Task: estimate the DFT (r2SCAN) result for intermetallic SrScPt<sub>2</sub> (P4/mmm).
Answer: electrons per atom (filled shells, Sc 3d) 1.8, band centre from the Fermi level (filled shells, Sc 3d) -3.09 eV, electrons per atom (filled shells, Pt 5d) 9.2 and band centre from the Fermi level (filled shells, Pt 5d) -3.22 eV

Task: estimate the r2SCAN+rVV10 result for K<sub>2</sub>Ge<sub>3</sub>Cl<sub>8</sub> (C2/m).
Answer: mean Bader charge (K) 0.87 e, mean Bader charge (Ge) 1.19 e and mean Bader charge (Cl) -0.66 e

Q: What does r2SCAN+U give for SrCo(PO<sub>4</sub>)<sub>2</sub> (R-3)?
A: The energy above hull is 117 meV/atom and the density is 4.14 g/cm³.

Q: What does DFT (r2SCAN) give for the strontium vanadium nitride Sr<sub>2</sub>VN<sub>3</sub> (Cmcm)?
A: The formation energy is -1.27 eV per atom.